{"compound": "clean W(110)", "system": "Si atom (bonded to H and 3 N) of intact adsorbed SiH(NMe2)3, coverage 0.88 per nm²", "method": "PBEsol ΔSCF on r2SCAN+rVV10 geometries", "remark": "its lab check passed, but had no case like this; at best metastable, as a reacted form is lower", "core-level Si 2p3/2 binding energy (from the Fermi level, calibrated to one measured line) [eV]": 101.51}